Calculations on Al(CH$_3$)$_2$Cl(ad) → Al(CH$_3$)$_2$(ad) + Cl(ad) on Al/Sc-terminated Al$_3$Sc(111) precovered with N(CH$_3$)$_2$ at 4.3 × 10¹⁴ cm⁻² (slab cell with a surface area of 1.16 nm²) with rev-vdW-DF2 (remark: the barrier may be far too high, as the path may not begin at the reactant's lowest pose; the surface itself rearranges; the layer rearranges into a higher form than its reference, and a lower one may exist; a lower path, on which other bonds change too, may exist) yield a Al-Cl distance in the transition state (breaking bond) of 2.84 Å, a magnitude of the transition state's imaginary frequency (rigid slab) of 37 cm-1, a net Bader charge on the adsorbate in the transition state of -0.18 e and a zero-point correction to the forward barrier of -0.01 eV.